DFT results

## spinel ZnGa2O4 [Fd-3m], neutral Ga-on-Zn antisite, 28-atom cell, from the pure elements
LDA results
remark: doubtful: it includes the strain energy of another functional's geometry
formation enthalpy: 0.95 eV

## Na₃Ag₂Cl₅ [Immm], neutral interstitial sodium, 30-site supercell, all Δμ = 0 relative to the elemental phases
MACE-MPA-0 (machine-learned potential) results
formation enthalpy: -1.24 eV

## distorted 1T-NbTe₂, neutral tellurium-site vacancy (site 3 of 3), in the niobium-rich limit, using a cell of 27 atoms
PBEsol results
formation enthalpy: 2.30 eV

## ordered Hg₀.₅Zn₀.₅S₀.₅Se₀.₅ [R3m], neutral selenium antisite on the sulfur site, 28-site supercell, all Δμ = 0 relative to the elemental phases
SevenNet-0 (machine-learned potential) results
formation enthalpy: 0.01 eV

## In3Ga2AlP6 [P3m1], neutral P vacancy (site 5 of 6), 36-atom cell, from the pure elements
PBEsol results
formation enthalpy: 2.28 eV

## NiAl₅ [Cmmm], neutral aluminum-site vacancy (site 1 of 3), in the aluminum-rich limit, using a cell of 36 atoms
PBE results
remark: doubtful
formation enthalpy: 0.47 eV

## CdO [F-43m], neutral O vacancy, 32-atom cell, O-rich
SevenNet-l3i5 (machine-learned potential) results
formation enthalpy: 2.60 eV

## ordered InP₀.₅As₀.₅ [P-4m2], neutral indium antisite on the arsenic site, 32-site supercell, all Δμ = 0 relative to the elemental phases
PET-OMat-S (machine-learned potential) results
formation enthalpy: 2.10 eV

## CrF3 [R-3c], neutral F interstitial, 32-atom cell, Cr-rich
SCAN results
remark: doubtful: it includes the strain energy of another functional's geometry
formation enthalpy: 5.09 eV

## ordered Sn₀.₁Ge₀.₉ [R3m], neutral germanium-site vacancy (site 7 of 9), in the tin-rich limit, using a cell of 30 atoms
PBEsol results
formation enthalpy: 2.30 eV

## CoNi₃Al₄ [Im-3m], neutral aluminum-site vacancy, 32-site supercell, all Δμ = 0 relative to the elemental phases
PBEsol results
remark: doubtful
formation enthalpy: 2.71 eV

## ordered Ta₀.₆Nb₀.₄C [C2/m], neutral niobium-site vacancy, 30-site supercell, all Δμ = 0 relative to the elemental phases
r2SCAN results
formation enthalpy: 3.63 eV